orthorhombic TlI(010) covered by trirutile ZnSb2O6(101)
functional: r²SCAN+rVV10
work of separation: 0.51 J m⁻²
d_min (film–substrate): 2.69 Å
interfacial dipole: 0.80 eV

I41/amd WB(001) on Pm-3n W(100)
functional: r²SCAN+rVV10
work of separation: 6.16 J m⁻²
d_min (film–substrate): 2.26 Å
contact potential difference: -0.46 eV

Mg0.8Ta0.2O1.3/4H-SiC
functional: r²SCAN
remark: a learned potential made the glass
density of the dielectric: 4.536 g/cm^3
relative permittivity of the insulating film at optical frequencies: 3.135

Cr on AlN(0001)
functional: r²SCAN
interfacial energy: 2.81 J m⁻²

cubic LaAlO3(110) covered by rhombohedral Bi2Te2Se(0001)
functional: r²SCAN+rVV10
work of separation: 0.37 J m⁻²
d_min (film–substrate): 3.21 Å
interfacial dipole: 0.01 eV

TiRu/c-BN(001) metal-semiconductor junction
functional: r²SCAN with HSE06 band edges
remark: this method failed its lab check
E_c − E_F at the interface: 3.27 eV
E_F − E_v at the interface: 2.51 eV

γ′-Cu3Al(001)/trigonal SrZn2P2(10-11) stack
functional: r²SCAN+rVV10 with HSE06 band edges
remark: this method failed a lab check: a barrier's change between two metals on one substrate
E_c − E_F at the interface: 1.00 eV
E_F − E_v at the interface: 0.45 eV

P42/mnm ZnSb2O6(100) on P42/mnm MgSb2O6(100)
functional: r²SCAN+rVV10 with HSE06 band edges
valence band discontinuity ΔE_v (positive if higher in the film): 0.03 eV
conduction band discontinuity ΔE_c (positive if higher in the film): -0.43 eV

monoclinic SrSiO3(11-1)/zinc-blende ZnTe(110)
functional: r²SCAN+rVV10 with HSE06 band edges
valence band discontinuity ΔE_v (positive if higher in the film): -3.67 eV
conduction band discontinuity ΔE_c (positive if higher in the film): 0.75 eV

HfO2–crystalline CuMo interface, with 4.5 O/nm² at the interface
functional: r²SCAN
remark: a learned potential made the glass; this method failed its lab check
Φ_m,eff: 4.492 eV

monoclinic Ga2O3(100) covered by fcc Cu(111)
functional: r²SCAN+rVV10
d_min (film–substrate): 2.25 Å
interfacial dipole: 0.48 eV

Fm-3m AgCl(100) on C2/m As2Te3(100)
functional: r²SCAN+rVV10 with HSE06 band edges
valence band discontinuity ΔE_v (positive if higher in the film): -0.73 eV
conduction band discontinuity ΔE_c (positive if higher in the film): 0.96 eV